DFT results

Within r2SCAN, HfInMnS3 (space group Cmcm, No. 63) (remark: without LO-TO splitting) is found to have a highest optical phonon frequency at Γ of 363 cm⁻¹. Within r2SCAN, LaAs2P (space group Pm, No. 6) (temp. 600 K) (remark: metallic, and in good metals electrons carry most of the heat; the lattice part leaves out scattering by electrons, so may be too high) is found to have a lattice thermal conductivity κ_L of 2.6 W/(m K), a monoisotopic lattice thermal conductivity of 2.6 W/(m K), a κ_L at 100 nm grain size of 2.1 W/(m K), a thermal diffusivity of the lattice of 1.5 mm²/s, a C_V of 1.71 MJ/(m³ K) and a heat-capacity-weighted anharmonic linewidth (% of frequency) of 2.7. Within r2SCAN+rVV10 and r2SCAN, selenium monosulfide (space group P1, No. 1) (remark: signs depend on the cell's orientation) is found to have a piezoelectric constant e21 of -0.03 C/m2, a piezoelectric constant e22 of -0.14 C/m2, a piezoelectric constant e23 of -0.04 C/m2, a piezoelectric constant e24 of 0.02 C/m2, a piezoelectric constant e25 of 0.00 C/m2 and a piezoelectric constant e26 of 0.24 C/m2. AlGaMgSe4 (space group I-4, No. 82) was studied in r2SCAN+rVV10 and r2SCAN (remark: signs depend on the cell's orientation), where its piezoelectric modulus d14 equals 4.3 pC/N, its piezoelectric modulus d15 equals -0.3 pC/N, its piezoelectric modulus d31 equals -1.3 pC/N and its piezoelectric modulus d36 equals 8.4 pC/N. Within r2SCAN, Zr2ScN3 (space group Immm, No. 71) is found to have an E_form of -2.1 eV/atom. Sm3WO6(BO3) (space group P63) was studied in r2SCAN, where its largest linear electro-optic coefficient equals 1.96 pm/V, its maximum electro-optic figure of merit n³r equals 17.0 pm/V and its largest n³r divided by the dielectric constant along the field equals 1.05 pm/V. Within r2SCAN+SOC, electron transport in AlCa6N5 (space group P63/mcm, No. 193) (remark: The undoped crystal's own electrons and holes change the coefficient by 10 μV/K or more up to 10¹⁸ per cm³ at 900 K, and the second set's often at heavier doping and lower temperature too. Those values hang on the gap, and on giving electrons and holes the same relaxation time. r2SCAN usually makes a gap too narrow. HSE06 gives these bands a gap of 1.50 eV) is found to have a Seebeck coefficient at 600 K and a carrier concentration of 1e+18 cm⁻³ of -465 μV K⁻¹, a Seebeck coefficient at 600 K and a carrier concentration of 1e+19 cm⁻³ of -271 μV K⁻¹ and a Seebeck coefficient at 600 K and a carrier concentration of 1e+20 cm⁻³ of -110 μV K⁻¹. Within r2SCAN+rVV10, AgLaSrS3 (space group P21/m, No. 11) (temp. 300 K) is found to have a 100 × F_cubic/F_harmonic at classical thermal displacements of 19, a percentage contribution of four-phonon processes to the scattering of heat-carrying phonons of 15 and a coherence contribution to lattice thermal conductivity in percent of 17.